First-principles data

[DFT (r2SCAN)] CaRhIn5 (P4/mmm): Rh 4d orbital occupancy per atom = 8.5, occupied Rh 4d band center relative to the Fermi level = -2.40 eV, In 5s orbital occupancy per atom = 1.2, occupied In 5s band center relative to the Fermi level = -5.55 eV, In 5p orbital occupancy per atom = 2.1, occupied In 5p band center relative to the Fermi level = -3.04 eV